{"compound": "otherwise clean Si(001)-2×1", "system": "reaction I* + H* → HI(g) (recombinative desorption) at the two atoms of one dimer (Si-I and Ge-H), 2.36 nm² cell", "method": "r²SCAN+rVV10", "remark": "not checked against measurements", "reaction energy to the separated products [eV]": 2.59}
{"compound": "bond scission of adsorbed AlH(CH3)I that gives AlHI* and CH3* on the Al-terminated (110) surface of Al3Ta", "method": "RPBE//rev-vdW-DF2", "remark": "this method puts whole depositions too far uphill", "ΔEr (each adsorbed species calculated separately) [eV]": 0.57}
{"compound": "dehydrogenation of Hacac* to acac* and H* over Ru(10-11)", "system": "Hacac: acetylacetone (enol), acac: acetylacetonate", "method": "r²SCAN+rVV10//rev-vdW-DF2", "remark": "not checked against measurements", "ΔEr (each adsorbed species calculated separately) [eV]": -1.02}
{"compound": "elementary step SiCl4* + * → SiCl3* + Cl* on NiSi2(111) with Si termination", "method": "rev-vdW-DF2", "remark": "not checked against measurements", "ΔEr (each adsorbed species calculated separately) [eV]": -1.06}
{"compound": "amorphous Al2O3 with 7.2 OH per 100 Å² of surface", "system": "reaction OH* + HCOOH → O2CH* + H2O, surface cell area 1.11 nm²", "method": "ωB97M-V//r²SCAN+rVV10", "remark": "not checked against measurements; one patch of a glass that a learned potential made; other bonds change too; the slab has a lower form", "reaction energy to the fully separated products, referenced to the separated reactants [eV]": -0.17, "byproduct desorption energy, E_des [eV]": 1.12}
{"compound": "the reaction CHCHCHC* → CHCHC* + CH* on Si-terminated Mo3Si(110)", "method": "r²SCAN+rVV10//rev-vdW-DF2", "remark": "not checked against measurements", "ΔEr (each adsorbed species calculated separately) [eV]": 0.12}
{"compound": "surface reaction MoBr(ads) → Mo(ads) + Br(ads) on Mo(321)", "method": "rev-vdW-DF2", "remark": "this method puts whole depositions too far uphill", "ΔEr (each adsorbed species calculated separately) [eV]": -0.01}
{"compound": "the reaction Al(CH3)Cl* → AlCl* + CH3* on Al-terminated Al3Ti(110)", "method": "optB88-vdW//rev-vdW-DF2", "remark": "this method puts whole depositions too far uphill", "ΔEr (each adsorbed species calculated separately) [eV]": 0.49}
{"compound": "amorphous Si3N4 surface with 4.3 NH2 nm⁻² and 4.3 NH nm⁻²", "system": "reaction C5H7O2* + H* → Hacac at a full inhibitor layer of acetylacetone (enol) (bound by Hacac + NH2* → C5H7O2* + NH3; 3.4 per nm²), surface cell area 1.16 nm²", "method": "rev-vdW-DF2//r²SCAN+rVV10", "remark": "r2SCAN+rVV10 missed its lab check on layers' densities and losses; its edge-sharing tetrahedra may be unusually reactive; one patch of a glass that a learned potential made; the product isn't quite the equation's; the slab has a lower form", "reaction energy to the separated products [eV]": 3.38}
{"compound": "bare copper(111)", "system": "reaction [C4H9S]* + AlMe2(OiPr) → Me* + [C4H9S]AlMe(OiPr) (AlMe2(OiPr) = isopropoxodimethylaluminium) at a full inhibitor layer of butanethiol (bound by BuSH → C4H9S* + ½ H2; 6.1 per nm²), less one molecule per cell,, surface cell area 1.48 nm²", "method": "r²SCAN+rVV10", "remark": "not checked against measurements; the separated products may be too high", "reaction energy to the fully separated products, referenced to the separated reactants [eV]": 1.02}
{"compound": "amorphous SiO2 with 4.1 OH per nm²", "system": "reaction O-H* + Hf(NMe2)4 → O-Hf(NMe2)3* + HNMe2 (Hf(NMe2)4 = tetrakis(dimethylamido)hafnium) at a full inhibitor layer of CF3COOH (bound by CF3COOH + OH* → C2O2F3* + H2O; 3.4 per nm²), less one molecule per cell,, 1.45 nm² cell", "method": "rev-vdW-DF2//r²SCAN+rVV10", "remark": "not checked against measurements; one patch of a glass that a learned potential made; the slab has a lower form", "ΔEr for forming the adsorbed products from the non-interacting reactants [eV]": -1.35, "reaction energy to the fully separated products, referenced to the separated reactants [eV]": -1.02}
{"compound": "Al(CH3)2F(ads) → Al(CH3)2(ads) + F(ads) on the Rh(211) surface", "method": "r²SCAN+rVV10//rev-vdW-DF2", "remark": "this method puts whole depositions too far uphill; the slab's lower magnetic state isn't used", "ΔEr (each adsorbed species calculated separately) [eV]": 0.62}